Relaxed structures from a DFT study of La on Zr's site next to a vacancy of O in ZrSiO4 (I41/amd)

They can include metastable forms and reference structures, such as a clean host or a free molecule. Learned potentials proposed many of the starting structures, and made any amorphous part.

A periodic cell (LaO119Si30Zr29, charge +1), relaxed in HSE06:
179
Lattice="-9.9233 3.3078 -8.9489 3.3078 9.9233 8.9489 9.9233 -3.3078 -8.9489" pbc="T T T"
O 0.003 1.08 -16.023
O 1.285 3.322 -14.309
O 1.214 -0.037 -13.837
Zr 3.299 -0.008 -13.421
Si 0.002 3.269 -13.34
O -3.353 2.095 -12.973
O 3.357 2.07 -12.978
O 0.001 2.043 -12.289
O 0.006 4.459 -12.23
Si -3.321 3.316 -11.913
Si 3.32 3.293 -11.917
O 2.089 -0.015 -11.522
O 4.526 -0.025 -11.505
O 2.084 6.6 -11.504
O -4.533 3.327 -10.836
O -2.096 3.314 -10.848
O 2.103 3.295 -10.843
O 4.534 3.292 -10.836
Si 3.296 -0.012 -10.442
Zr 0.006 3.243 -10.386
Zr -6.629 3.31 -10.44
Si 3.311 6.61 -10.439
O 6.592 -1.177 -10.011
O 0.006 1.174 -10.008
O 6.574 1.234 -10.038
O 0.006 5.404 -9.974
O 3.277 1.207 -9.374
O -3.312 1.254 -9.388
O -3.258 5.422 -9.373
O 3.315 5.387 -9.374
O 3.308 7.824 -9.37
Zr -3.314 3.359 -8.955
Si 0.016 6.672 -8.961
Si 6.51 0.046 -8.936
Zr 3.326 3.292 -8.942
O -7.829 3.312 -8.544
O -5.404 3.323 -8.526
O -1.207 3.292 -8.525
O 1.224 3.295 -8.522
O 5.459 3.323 -8.535
O 1.188 -0.034 -7.867
O 5.275 0.001 -7.905
O 5.405 6.602 -7.882
O -1.19 6.685 -7.887
O 1.229 6.663 -7.894
O 7.652 0.057 -7.817
Zr 3.265 -0.004 -7.451
Si -6.62 3.315 -7.458
Zr -3.267 6.637 -7.452
Zr 3.315 6.586 -7.471
Si 0.007 3.308 -7.449
Si 6.662 3.303 -7.446
O -3.318 2.145 -7.084
O 3.311 2.084 -7.04
O 3.319 4.503 -7.048
O -3.286 4.552 -7.027
O 3.315 8.617 -7.024
O 6.606 -2.071 -6.353
O 0.014 2.093 -6.38
O 6.568 2.1 -6.365
O -6.602 4.515 -6.367
O -0.006 4.533 -6.391
O 6.679 4.53 -6.387
O 0.002 8.726 -6.381
Zr -0.001 0.002 -5.972
Si -3.307 3.327 -5.972
Si 3.31 3.297 -5.965
Zr 0.017 6.63 -5.98
Zr 6.597 6.626 -5.984
Si 3.309 9.839 -5.966
Zr 6.576 0.02 -5.929
Zr -6.576 6.606 -5.94
O 2.095 6.58 -5.551
O 2.066 -0.001 -5.531
O 4.495 -0.003 -5.541
O -4.5 6.613 -5.546
O -2.069 6.632 -5.541
O 4.533 6.571 -5.546
O 8.641 0.022 -5.359
O 8.686 3.14 -4.93
O -4.512 3.279 -4.884
O -2.101 3.274 -4.892
O 2.092 3.3 -4.9
O 4.52 3.315 -4.885
O -2.099 9.926 -4.896
O 2.095 9.888 -4.89
Si 3.288 0 -4.466
Zr 0.006 3.307 -4.478
Zr 6.604 3.299 -4.47
Si -3.29 6.62 -4.476
Si 3.312 6.589 -4.484
Zr -0.001 9.944 -4.477
O 9.919 5.119 -4.118
O -0.002 5.412 -4.066
O 6.673 5.399 -4.069
O 6.624 7.824 -4.054
O 0.014 7.851 -4.093
O -0.026 1.214 -4.042
O 6.562 1.23 -4.026
O -6.56 7.826 -4.024
O 3.288 1.215 -3.395
O -3.291 5.397 -3.406
O 3.305 5.387 -3.396
O -3.318 7.829 -3.399
O 3.328 7.804 -3.412
Zr -3.313 3.323 -2.991
Zr 3.307 3.298 -2.98
Si 0.005 6.644 -3.027
Si 6.647 6.606 -2.985
Zr -3.314 9.93 -2.989
Zr 3.311 9.89 -2.987
Zr 9.929 3.13 -2.9
O -1.236 3.344 -2.591
O 1.211 3.347 -2.592
O 5.416 3.333 -2.559
O 7.854 3.314 -2.565
O -5.404 9.931 -2.567
O -1.223 9.933 -2.574
O 1.215 9.937 -2.573
O 1.186 -0.033 -1.922
O 5.422 6.597 -1.916
O 7.87 6.581 -1.915
O -1.212 6.7 -1.949
O 1.221 6.69 -1.947
Si 6.635 3.332 -1.492
Si -0.01 3.351 -1.521
Zr -3.319 6.623 -1.503
Zr 3.329 6.587 -1.517
Si -0.005 9.977 -1.521
Zr 9.917 6.699 -1.366
O 9.927 4.544 -1.157
O 3.336 2.097 -1.08
O 3.341 4.52 -1.077
O -3.296 8.699 -1.076
O 3.285 8.664 -1.074
O -3.318 11.136 -1.082
O -0.023 2.066 -0.548
O -0.008 4.65 -0.526
O 6.65 4.55 -0.426
O 6.58 8.687 -0.433
O -0.004 8.763 -0.435
Zr 0.003 6.738 -0.143
Si 3.413 3.306 0.001
Zr 6.583 6.618 0.012
Si -3.312 9.921 -0.014
Si 3.294 9.879 -0.002
Zr -6.605 13.225 -0.007
O 4.463 6.617 0.406
O 11.121 6.642 0.437
O 8.699 6.657 0.448
O -1.997 6.543 0.474
O 1.991 6.525 0.481
O 4.649 3.301 1.038
O -2.089 9.925 1.042
O 2.069 9.9 1.05
O 2.272 3.321 1.127
Zr -0.01 10.022 1.437
La 0.002 3.355 1.539
Si 3.26 6.593 1.502
Si 9.916 6.645 1.526
O 6.606 5.416 1.908
O 6.58 7.832 1.908
O -0.002 7.849 1.986
O 3.352 5.39 2.582
O 3.247 7.822 2.56
O -3.331 12.015 2.555
Si 6.607 6.625 2.986
O -1.23 10.089 3.319
O 1.215 10.093 3.319
Si -0.003 7.321 3.489
O 1.235 6.452 4.025
O 5.397 6.632 4.063
Si -0.007 10.008 4.359
Zr 3.317 6.591 4.478
O 3.244 8.704 4.871
O 6.607 8.709 5.555
O -0.005 10.986 5.617
Si 3.268 9.908 5.964
O 2.031 9.853 7.021

A periodic cell (LaO119Si30Zr29, charge -1), relaxed in HSE06:
179
Lattice="-9.9233 3.3078 -8.9489 3.3078 9.9233 8.9489 9.9233 -3.3078 -8.9489" pbc="T T T"
O -0.006 1.086 -16.023
O 1.291 3.323 -14.314
O 1.21 -0.021 -13.836
Zr 3.301 0 -13.418
Si 0 3.307 -13.347
O -3.358 2.089 -12.984
O 3.352 2.083 -12.982
O 0.001 2.079 -12.291
O 0.001 4.524 -12.28
Si -3.322 3.313 -11.922
Si 3.32 3.308 -11.923
O 2.078 -0.001 -11.521
O 4.508 -0.011 -11.507
O 2.092 6.618 -11.519
O -2.1 3.306 -10.856
O 2.101 3.31 -10.854
O -4.531 3.315 -10.84
O 4.53 3.303 -10.841
Si 3.285 -0.003 -10.441
Zr -6.621 3.308 -10.436
Zr 0 3.313 -10.418
Si 3.306 6.623 -10.443
O 6.578 -1.211 -10.033
O -0.011 1.209 -10.004
O 6.57 1.213 -10.03
O 0.01 5.402 -10.007
O -3.318 1.239 -9.37
O 3.265 1.217 -9.376
O -3.258 5.403 -9.378
O 3.31 5.397 -9.378
O 3.305 7.833 -9.368
Si 6.503 -0.001 -8.954
Si 0.02 6.624 -8.956
Zr -3.31 3.32 -8.945
Zr 3.312 3.301 -8.949
O -7.824 3.306 -8.537
O -5.399 3.316 -8.52
O -1.214 3.308 -8.523
O 1.219 3.308 -8.522
O 5.409 3.304 -8.527
O 1.184 -0.01 -7.867
O 5.268 -0.007 -7.914
O -1.186 6.628 -7.871
O 1.23 6.616 -7.877
O 5.404 6.607 -7.878
O 7.642 0.004 -7.829
Zr 3.259 -0.004 -7.452
Si -6.618 3.309 -7.453
Si 0.002 3.308 -7.452
Si 6.624 3.301 -7.455
Zr -3.258 6.62 -7.454
Zr 3.315 6.595 -7.466
O -3.316 2.098 -7.038
O 3.305 2.086 -7.039
O -3.296 4.527 -7.037
O 3.321 4.509 -7.046
O 3.31 8.618 -7.009
O 6.596 -2.095 -6.372
O -0.002 2.091 -6.383
O 6.602 2.094 -6.374
O -6.603 4.514 -6.367
O 0.004 4.526 -6.382
O 6.63 4.524 -6.393
O 0.006 8.713 -6.395
Si -3.309 3.311 -5.966
Si 3.319 3.3 -5.966
Zr 0.019 6.624 -5.969
Zr 6.614 6.612 -5.967
Si 3.305 9.852 -5.965
Zr 6.584 0.001 -5.946
Zr -6.585 6.611 -5.946
O 2.07 -0.002 -5.535
O 4.5 -0.003 -5.546
O -4.502 6.612 -5.547
O -2.072 6.623 -5.536
O 2.097 6.59 -5.541
O 4.533 6.583 -5.541
O 8.633 0.014 -5.365
O -4.522 3.309 -4.888
O -2.092 3.31 -4.9
O 2.099 3.305 -4.904
O 4.531 3.309 -4.89
O 8.721 3.303 -4.915
O -2.101 9.92 -4.894
O 2.091 9.899 -4.885
Si 3.292 -0.002 -4.469
Zr 0.004 3.317 -4.48
Zr 6.651 3.306 -4.478
Si -3.294 6.619 -4.471
Si 3.315 6.604 -4.474
Zr -0.007 9.934 -4.48
O -0.007 1.22 -4.053
O 0.005 5.418 -4.056
O 6.626 5.402 -4.059
O 0.007 7.848 -4.078
O 6.61 7.83 -4.057
O 6.565 1.226 -4.035
O -6.562 7.839 -4.034
O -3.308 1.22 -3.405
O 3.298 1.214 -3.4
O -3.297 5.405 -3.398
O 3.308 5.396 -3.395
O 9.912 5.409 -3.403
O -3.316 7.835 -3.401
O 3.323 7.823 -3.407
Zr -3.312 3.308 -2.986
Zr 3.324 3.305 -2.988
Zr 9.93 3.31 -3.025
Si 0.003 6.642 -2.995
Si 6.616 6.615 -2.985
Zr -3.32 9.925 -2.987
Zr 3.3 9.92 -2.979
O -1.221 3.34 -2.601
O 1.227 3.337 -2.603
O 5.42 3.322 -2.559
O 7.85 3.311 -2.58
O -5.4 9.938 -2.562
O -1.226 9.931 -2.569
O 1.206 9.943 -2.568
O 1.22 -0.023 -1.924
O 5.399 6.606 -1.914
O 7.829 6.627 -1.912
O -1.222 6.682 -1.936
O 1.227 6.681 -1.934
Si 0.004 3.346 -1.534
Si 6.644 3.315 -1.497
Zr -3.305 6.612 -1.493
Zr 3.309 6.606 -1.498
Zr 9.923 6.615 -1.496
Si -0.011 9.959 -1.501
O 3.352 2.094 -1.082
O 3.35 4.519 -1.08
O 9.929 4.53 -1.078
O -3.308 8.704 -1.071
O 3.291 8.699 -1.07
O -3.304 11.137 -1.072
O 0.003 2.068 -0.557
O 0.003 4.641 -0.553
O 6.666 4.534 -0.43
O -0.007 8.746 -0.429
O 6.565 8.7 -0.428
Zr -0.004 0.018 -0.004
Si 3.422 3.305 -0.004
Zr 6.612 6.616 -0.001
Zr 0.002 6.694 -0.031
Si -3.307 9.921 -0.002
Si 3.284 9.914 0.004
O -2.081 6.584 0.421
O 2.081 6.582 0.422
O 4.514 6.609 0.416
O 8.701 6.63 0.42
O 11.128 6.62 0.408
O 4.657 3.306 1.035
O 2.282 3.305 1.121
O -2.094 9.925 1.071
O 2.07 9.919 1.075
La 0.001 3.418 1.526
Si 3.301 6.607 1.493
Si 9.92 6.625 1.488
Zr -0.011 9.923 1.5
O 6.621 5.403 1.909
O -0.002 7.847 1.901
O 6.594 7.828 1.91
O 3.324 5.4 2.575
O 3.295 7.831 2.554
O -3.317 12.011 2.563
Si 0.003 6.493 2.868
Si 6.605 6.616 2.984
Zr 3.289 9.92 2.989
O -1.223 9.938 3.401
O 1.207 9.935 3.403
O 1.208 6.614 4.038
O 5.392 6.622 4.057
Zr 3.28 6.613 4.47
Si -0.008 9.926 4.473
O 3.296 8.712 4.882
O 6.614 8.707 5.551
Si 3.304 9.923 5.964
O 2.082 9.904 7.027

A periodic cell (LaO119Si30Zr29, charge -2, net moment 1 μB), relaxed in HSE06:
179
Lattice="-9.9233 3.3078 -8.9489 3.3078 9.9233 8.9489 9.9233 -3.3078 -8.9489" pbc="T T T"
O -0.007 1.144 -16.024
O 1.304 3.283 -14.311
O 1.209 0.006 -13.837
Zr 3.299 0.002 -13.418
Si 0 3.314 -13.364
O -3.371 2.086 -12.976
O 3.365 2.08 -12.975
O 0 2.09 -12.29
O 0.003 4.527 -12.288
Zr -0.011 0.006 -11.933
Si -3.325 3.316 -11.922
Si 3.323 3.309 -11.922
O 2.077 0.002 -11.52
O 4.507 -0.014 -11.508
O 2.095 6.624 -11.492
O -2.101 3.316 -10.859
O 2.103 3.313 -10.854
O -4.535 3.327 -10.843
O 4.53 3.309 -10.837
Si 3.285 -0.001 -10.442
Zr -6.622 3.309 -10.437
Zr -0.002 3.316 -10.428
Si 3.314 6.636 -10.428
O 6.575 -1.214 -10.038
O -0.014 1.211 -10.004
O 6.577 1.207 -10.038
O 0.01 5.399 -10.001
O 3.265 1.22 -9.378
O -3.319 1.27 -9.388
O -3.27 5.404 -9.368
O 3.318 5.408 -9.368
O 3.314 7.847 -9.354
Si 6.51 -0.005 -8.958
Si 0.017 6.623 -8.953
Zr -3.312 3.312 -8.942
Zr 3.314 3.31 -8.95
O -7.822 3.308 -8.535
O -5.401 3.314 -8.52
O -1.215 3.306 -8.527
O 1.219 3.305 -8.528
O 5.396 3.297 -8.518
O 1.188 -0.01 -7.871
O 5.271 0 -7.922
O -1.191 6.624 -7.87
O 1.229 6.619 -7.875
O 5.405 6.613 -7.879
O 7.649 -0.017 -7.834
Zr 3.265 0 -7.454
Si -6.618 3.307 -7.452
Si 0.002 3.303 -7.461
Si 6.626 3.301 -7.46
Zr -3.27 6.615 -7.452
Zr 3.317 6.621 -7.463
O -3.32 2.077 -7.039
O 3.305 2.092 -7.044
O -3.304 4.517 -7.036
O 3.321 4.521 -7.048
O 3.307 8.654 -7.003
O 6.583 -2.099 -6.368
O 0 2.086 -6.391
O 6.629 2.094 -6.376
O -6.593 4.51 -6.365
O 0.004 4.522 -6.395
O 6.626 4.526 -6.397
O 0.005 8.711 -6.399
Si -3.315 3.292 -5.973
Si 3.325 3.309 -5.973
Zr 0.016 6.621 -5.975
Zr 6.616 6.609 -5.967
Si 3.303 9.906 -5.974
Zr 6.6 -0.004 -5.947
Zr -6.602 6.606 -5.949
O 4.504 -0.001 -5.551
O -4.509 6.612 -5.554
O 2.075 -0.003 -5.54
O -2.079 6.618 -5.538
O 2.098 6.6 -5.544
O 4.532 6.597 -5.549
O 8.618 -0.024 -5.362
O -4.526 3.297 -4.891
O -2.095 3.305 -4.913
O 2.101 3.31 -4.917
O 4.534 3.31 -4.896
O 8.713 3.364 -4.857
O -2.103 9.916 -4.893
O 2.09 9.924 -4.886
Si 3.297 -0.003 -4.474
Zr 0.004 3.304 -4.495
Zr 6.669 3.309 -4.47
Si -3.304 6.617 -4.475
Si 3.318 6.613 -4.477
Zr -0.007 9.932 -4.478
O -0.005 1.208 -4.065
O 0.004 5.406 -4.08
O 6.612 5.407 -4.056
O 0.006 7.842 -4.096
O 6.606 7.834 -4.055
O 6.569 1.226 -4.037
O -6.566 7.839 -4.031
O -3.312 1.224 -3.41
O 3.303 1.213 -3.407
O -3.314 5.398 -3.409
O 3.32 5.397 -3.408
O 9.91 5.424 -3.376
O -3.331 7.835 -3.408
O 3.333 7.834 -3.414
Zr -3.311 3.305 -2.995
Zr 3.325 3.305 -3
Zr 9.93 3.322 -3.016
Si 0.002 6.63 -3.017
Si 6.611 6.619 -2.982
Zr -3.322 9.922 -2.989
O -1.222 3.298 -2.631
O 1.229 3.295 -2.634
O 5.416 3.319 -2.556
O 7.847 3.309 -2.556
O -5.396 9.944 -2.554
O -1.227 9.924 -2.568
O 1.203 9.939 -2.568
O -1.246 6.668 -1.993
O 1.249 6.667 -1.992
O 1.226 -0.02 -1.928
O 5.396 6.611 -1.909
O 7.825 6.629 -1.91
Si 0.005 3.312 -1.561
Si 6.634 3.313 -1.488
Zr -3.3 6.61 -1.494
Zr 3.302 6.606 -1.499
Zr 9.925 6.618 -1.495
Si -0.013 9.975 -1.495
O 3.351 2.09 -1.088
O 3.342 4.513 -1.09
O 9.925 4.534 -1.066
O -3.311 8.706 -1.072
O 3.294 8.703 -1.073
O -3.298 11.138 -1.071
O 0.004 2.053 -0.567
O 0.004 4.62 -0.64
O 6.656 4.535 -0.423
O 6.566 8.703 -0.427
O -0.008 8.794 -0.395
Zr 0.002 6.691 -0.089
Zr -0.003 0.059 0.014
Si 3.41 3.301 -0.01
Zr 6.61 6.616 0.001
Si -3.305 9.922 -0.002
Si 3.284 9.915 0.003
O -2.106 6.587 0.391
O 2.106 6.583 0.393
O 4.527 6.602 0.427
O 8.697 6.632 0.421
O 11.124 6.626 0.41
O 4.647 3.311 1.03
O 2.271 3.285 1.114
O -2.096 9.925 1.077
O 2.076 9.919 1.08
La -0.001 3.607 1.516
Si 3.298 6.604 1.488
Si 9.916 6.626 1.489
Zr -0.009 9.862 1.511
O 6.623 5.402 1.913
O -0.001 7.801 1.938
O 6.599 7.829 1.911
O 3.298 5.399 2.575
O 3.297 7.829 2.551
O -3.32 12.01 2.564
Si 0.004 6.421 2.911
Si 6.602 6.616 2.985
Zr 3.289 9.91 2.989
O -1.227 9.925 3.413
O 1.21 9.921 3.413
O 5.39 6.624 4.056
O 1.217 6.675 4.097
Zr 3.262 6.615 4.481
Si -0.008 9.921 4.479
O 3.309 8.71 4.886
O 6.618 8.706 5.548
Si 3.307 9.921 5.966
O 2.082 9.906 7.024

A periodic cell (LaO119Si30Zr29, charge +1), relaxed in DD-r2SCAN (25.7% exact exchange):
179
Lattice="-9.8774 3.2925 -8.9279 3.2925 9.8774 8.9279 9.8774 -3.2925 -8.9279" pbc="T T T"
O 0 1.091 -15.978
O 1.28 3.306 -14.267
O 1.208 -0.032 -13.809
Zr 3.282 -0.008 -13.389
Si 0 3.253 -13.306
O -3.341 2.084 -12.937
O 3.341 2.06 -12.941
O 0 2.033 -12.262
O 0.005 4.44 -12.205
Si -3.308 3.302 -11.884
Si 3.303 3.278 -11.887
O 2.076 -0.015 -11.489
O 4.503 -0.025 -11.472
O 2.072 6.573 -11.473
O -4.515 3.312 -10.815
O -2.087 3.299 -10.828
O 2.09 3.281 -10.822
O 4.512 3.277 -10.815
Si 3.279 -0.011 -10.417
Zr 0.004 3.229 -10.361
Zr -6.601 3.294 -10.415
Si 3.294 6.584 -10.413
O 6.558 -1.173 -9.984
O 0.004 1.169 -9.978
O 6.543 1.228 -10.009
O 0.004 5.377 -9.946
O 3.259 1.203 -9.356
O -3.299 1.253 -9.37
O -3.243 5.398 -9.357
O 3.297 5.364 -9.357
O 3.291 7.793 -9.351
Si 6.478 0.043 -8.916
Zr -3.301 3.345 -8.934
Zr 3.31 3.279 -8.92
Si 0.015 6.64 -8.939
O -7.795 3.299 -8.517
O -5.379 3.308 -8.501
O -1.205 3.278 -8.499
O 1.218 3.281 -8.495
O 5.43 3.309 -8.51
O 1.181 -0.035 -7.853
O 5.248 0.001 -7.892
O 1.223 6.633 -7.88
O 5.377 6.571 -7.868
O -1.187 6.654 -7.873
O 7.615 0.051 -7.803
Zr 3.298 6.561 -7.453
Zr 3.247 -0.002 -7.433
Si -6.591 3.3 -7.439
Si 0.005 3.294 -7.431
Si 6.628 3.286 -7.428
Zr -3.252 6.607 -7.433
O -3.305 2.135 -7.062
O 3.295 2.076 -7.018
O -3.272 4.533 -7.004
O 3.302 4.486 -7.027
O 3.298 8.586 -7.002
O 0.012 2.082 -6.37
O 6.532 2.088 -6.355
O -6.57 4.494 -6.355
O -0.008 4.514 -6.38
O 6.647 4.509 -6.377
O 0 8.684 -6.371
O 6.57 -2.062 -6.343
Zr -0.003 0.002 -5.958
Si -3.294 3.313 -5.958
Si 3.293 3.284 -5.952
Zr 0.015 6.6 -5.964
Zr 6.564 6.595 -5.97
Si 3.292 9.805 -5.952
Zr 6.542 0.017 -5.915
Zr -6.546 6.573 -5.925
O 2.053 -0.001 -5.513
O 4.473 -0.003 -5.524
O 4.511 6.543 -5.528
O -4.48 6.582 -5.528
O -2.059 6.602 -5.522
O 2.083 6.553 -5.533
O 8.598 0.021 -5.338
O 8.643 3.122 -4.926
O -4.494 3.262 -4.877
O -2.092 3.257 -4.886
O 2.079 3.287 -4.894
O 4.497 3.302 -4.879
O 2.082 9.846 -4.883
O -2.09 9.88 -4.888
Si 3.27 -0.001 -4.455
Zr 0.003 3.292 -4.467
Zr 6.57 3.283 -4.46
Si -3.276 6.589 -4.465
Si 3.295 6.56 -4.473
Zr -0.002 9.898 -4.466
O 9.871 5.094 -4.111
O 6.641 5.372 -4.056
O 0.013 7.816 -4.078
O -0.028 1.209 -4.028
O 6.528 1.226 -4.011
O -0.003 5.386 -4.049
O -6.53 7.791 -4.008
O 6.591 7.788 -4.039
O 3.272 1.21 -3.392
O -3.276 5.37 -3.402
O 3.287 5.362 -3.393
O -3.305 7.794 -3.396
O 3.311 7.77 -3.408
Zr -3.3 3.304 -2.984
Zr 3.289 3.282 -2.973
Si 0.004 6.615 -3.017
Si 6.613 6.574 -2.978
Zr 3.293 9.845 -2.979
Zr -3.3 9.883 -2.981
Zr 9.881 3.118 -2.893
O -1.233 3.326 -2.581
O 1.205 3.329 -2.581
O 7.817 3.301 -2.556
O -5.379 9.887 -2.555
O -1.221 9.888 -2.562
O 1.208 9.893 -2.561
O 5.388 3.319 -2.548
O 1.179 -0.03 -1.921
O 7.833 6.549 -1.917
O 5.394 6.566 -1.916
O -1.21 6.673 -1.948
O 1.216 6.663 -1.945
Si -0.012 3.336 -1.519
Si 6.603 3.318 -1.489
Zr -3.305 6.59 -1.5
Zr 3.312 6.556 -1.513
Si -0.007 9.934 -1.517
Zr 9.869 6.665 -1.365
O 3.321 2.085 -1.074
O 3.323 4.499 -1.069
O 9.88 4.523 -1.148
O 3.266 8.622 -1.064
O -3.281 8.657 -1.067
O -3.304 11.085 -1.074
O -0.026 2.062 -0.546
O -0.01 4.634 -0.539
O 6.619 4.53 -0.43
O 6.548 8.646 -0.436
O -0.007 8.726 -0.436
Zr 0.001 6.711 -0.139
Zr 0.008 0.003 -0.003
Si 3.396 3.288 0.001
Zr 6.551 6.588 0.013
Si 3.276 9.833 -0.001
Si -3.299 9.875 -0.013
O 4.441 6.587 0.41
O 11.069 6.611 0.441
O -1.988 6.507 0.481
O 1.979 6.488 0.489
O 8.655 6.623 0.452
O 4.627 3.285 1.03
O -2.08 9.88 1.036
O 2.056 9.854 1.044
O 2.26 3.298 1.12
Zr -0.012 9.977 1.434
La 0.001 3.37 1.539
Si 3.244 6.561 1.5
Si 9.867 6.613 1.523
O 6.574 5.39 1.909
O 6.548 7.798 1.91
O -0.004 7.813 1.983
O 3.229 7.786 2.55
O -3.317 11.958 2.544
O 3.339 5.362 2.573
Si 6.575 6.594 2.98
O -1.227 10.041 3.318
O 1.207 10.046 3.318
Si -0.004 7.283 3.478
O 1.229 6.42 4.009
O 5.37 6.602 4.049
Si -0.009 9.961 4.351
Zr 3.302 6.56 4.468
O 3.226 8.662 4.865
O 6.574 8.668 5.537
O -0.007 10.938 5.6
Si 3.251 9.863 5.951
O 2.019 9.809 6.999

A periodic cell (LaO119Si30Zr29, charge -1), relaxed in DD-r2SCAN (25.7% exact exchange):
179
Lattice="-9.8774 3.2925 -8.9279 3.2925 9.8774 8.9279 9.8774 -3.2925 -8.9279" pbc="T T T"
O -0.007 1.083 -15.98
O 1.285 3.304 -14.274
O 1.205 -0.021 -13.808
Zr 3.285 -0.001 -13.387
Si -0.001 3.288 -13.315
O -3.346 2.077 -12.949
O 3.338 2.071 -12.946
O 0 2.066 -12.266
O 0 4.502 -12.257
Si -3.308 3.297 -11.895
Si 3.305 3.292 -11.895
O 2.067 -0.002 -11.489
O 4.487 -0.012 -11.475
O 2.081 6.587 -11.487
O -4.512 3.3 -10.82
O -2.09 3.29 -10.837
O 2.089 3.294 -10.834
O 4.509 3.287 -10.82
Si 3.269 -0.004 -10.417
Zr -6.591 3.292 -10.412
Zr -0.001 3.296 -10.393
Si 3.29 6.592 -10.418
O 6.546 -1.209 -10.006
O -0.012 1.204 -9.975
O 6.539 1.207 -10.002
O 0.009 5.375 -9.979
O -3.304 1.235 -9.354
O 3.248 1.211 -9.359
O -3.243 5.377 -9.362
O 3.294 5.371 -9.362
O 3.289 7.798 -9.351
Si 6.472 -0.003 -8.934
Zr -3.296 3.305 -8.925
Zr 3.296 3.285 -8.929
Si 0.02 6.592 -8.935
O -7.79 3.289 -8.512
O -5.374 3.3 -8.495
O -1.211 3.292 -8.498
O 1.213 3.292 -8.497
O 5.381 3.288 -8.503
O 1.178 -0.011 -7.853
O 5.242 -0.008 -7.901
O -1.181 6.596 -7.857
O 1.226 6.585 -7.864
O 5.377 6.576 -7.865
O 7.605 0 -7.816
Zr 3.242 -0.005 -7.434
Si -6.588 3.293 -7.435
Si 0.001 3.292 -7.435
Si 6.591 3.284 -7.438
Zr -3.242 6.589 -7.436
Zr 3.299 6.563 -7.449
O -3.302 2.087 -7.017
O 3.289 2.074 -7.018
O -3.282 4.507 -7.016
O 3.305 4.488 -7.025
O 3.294 8.578 -6.988
O 6.563 -2.086 -6.362
O -0.003 2.079 -6.374
O 6.57 2.082 -6.365
O -6.572 4.493 -6.357
O 0.003 4.505 -6.373
O 6.597 4.503 -6.384
O 0.005 8.67 -6.385
Si -3.295 3.295 -5.952
Si 3.303 3.284 -5.953
Zr 0.019 6.593 -5.955
Zr 6.582 6.58 -5.953
Si 3.289 9.808 -5.951
Zr 6.552 -0.002 -5.933
Zr -6.554 6.578 -5.933
O 2.058 -0.003 -5.517
O 4.478 -0.004 -5.529
O -4.481 6.58 -5.53
O -2.061 6.591 -5.518
O 2.086 6.558 -5.523
O 4.512 6.551 -5.523
O 8.59 0.01 -5.345
O -4.504 3.293 -4.882
O -2.082 3.294 -4.895
O 2.087 3.289 -4.898
O 4.51 3.293 -4.884
O 8.679 3.288 -4.909
O -2.092 9.872 -4.888
O 2.079 9.853 -4.878
Si 3.276 -0.003 -4.459
Zr 0.003 3.3 -4.47
Zr 6.617 3.29 -4.468
Si -3.279 6.587 -4.461
Si 3.299 6.572 -4.464
Zr -0.007 9.887 -4.469
O 0.007 7.811 -4.063
O -0.007 1.214 -4.039
O 6.533 1.221 -4.021
O 0.004 5.39 -4.041
O 6.595 5.374 -4.045
O -6.531 7.803 -4.02
O 6.578 7.794 -4.043
O -3.294 1.214 -3.403
O 3.282 1.208 -3.398
O -3.282 5.377 -3.396
O 3.291 5.368 -3.392
O 9.865 5.382 -3.4
O -3.302 7.799 -3.399
O 3.307 7.787 -3.404
Zr -3.298 3.291 -2.98
Zr 3.308 3.288 -2.982
Zr 9.884 3.294 -3.017
Si 0.003 6.611 -2.987
Si 6.585 6.583 -2.979
Zr -3.305 9.877 -2.98
Zr 3.283 9.872 -2.972
O -1.217 3.322 -2.592
O 1.222 3.319 -2.593
O 7.814 3.294 -2.57
O -5.375 9.892 -2.551
O -1.223 9.883 -2.558
O 1.201 9.896 -2.556
O 5.393 3.306 -2.548
O 1.215 -0.024 -1.925
O 5.372 6.574 -1.915
O 7.793 6.596 -1.913
O -1.219 6.652 -1.936
O 1.222 6.651 -1.934
Si 0.003 3.329 -1.533
Si 6.613 3.299 -1.494
Zr -3.291 6.58 -1.49
Zr 3.293 6.574 -1.494
Zr 9.876 6.584 -1.493
Si -0.012 9.913 -1.498
O 3.337 2.081 -1.076
O 3.334 4.498 -1.072
O 9.883 4.509 -1.071
O -3.294 8.661 -1.063
O 3.275 8.657 -1.062
O -3.289 11.086 -1.065
O 0.002 2.058 -0.56
O 0.002 4.621 -0.563
O 6.636 4.513 -0.434
O -0.008 8.705 -0.431
O 6.534 8.658 -0.432
Zr -0.004 0.019 -0.003
Si 3.406 3.288 -0.005
Zr 6.582 6.585 -0.002
Zr 0.001 6.663 -0.029
Si -3.293 9.874 -0.003
Si 3.267 9.868 0.004
O -2.073 6.554 0.423
O 2.072 6.552 0.425
O 4.495 6.577 0.419
O 8.659 6.598 0.424
O 11.077 6.588 0.412
O 4.636 3.29 1.027
O 2.272 3.285 1.113
O -2.084 9.879 1.063
O 2.058 9.873 1.067
La 0 3.41 1.522
Si 3.287 6.575 1.489
Si 9.873 6.593 1.484
Zr -0.012 9.879 1.496
O 6.59 5.376 1.91
O -0.003 7.813 1.902
O 6.563 7.792 1.91
O 3.28 7.794 2.543
O 3.309 5.372 2.563
O -3.302 11.953 2.551
Si 0.002 6.468 2.863
Si 6.574 6.584 2.977
Zr 3.272 9.873 2.982
O -1.219 9.891 3.398
O 1.202 9.889 3.399
O 1.203 6.584 4.023
O 5.366 6.591 4.042
Zr 3.266 6.582 4.459
Si -0.009 9.879 4.462
O 3.28 8.669 4.876
O 6.582 8.664 5.533
Si 3.287 9.876 5.95
O 2.071 9.857 7.005
